DFT results

CeLi₃Sb₂ in P3̄m1 (strained +3.6% in shear between [112̄0] and [11̄00]) was studied in r2SCAN, where its onset of strong absorption (10 per μm) equals 1.367 eV, its reflectance at 589 nm equals 40.99 %, its refractive index at 589 nm equals 3.815, its extinction coefficient at 589 nm equals 1.636, its refractive index at 193 nm equals 1.114 and its extinction coefficient at 193 nm equals 2.304.
AlLiSe₄Sn in I4̄ was studied in PBEsol, where its onset of strong absorption (10 per μm) equals 2.027 eV, its reflectance at 589 nm equals 32.30 %, its refractive index at 589 nm equals 3.504, its extinction coefficient at 589 nm equals 0.647, its refractive index at 193 nm equals 1.999 and its extinction coefficient at 193 nm equals 2.009.
Within r2SCAN, AlC₄Cs₂GaO₁₂ in P1̄ (uniaxial strain ε = -1% along [100]) is found to have an onset of strong absorption (10 per μm) of 5.891 eV, a reflectance at 589 nm of 6.423 %, a refractive index at 589 nm of 1.679, an extinction coefficient at 589 nm of 0.000, a refractive index at 193 nm of 2.002 and an extinction coefficient at 193 nm of 0.279.
Cl₆GaLu in C2 was studied in DD-r²SCANH, where its onset of strong absorption (10 per μm) equals 6.960 eV, its reflectance at 589 nm equals 7.225 %, its refractive index at 589 nm equals 1.735, its extinction coefficient at 589 nm equals 0.000, its refractive index at 193 nm equals 2.019 and its extinction coefficient at 193 nm equals 0.000.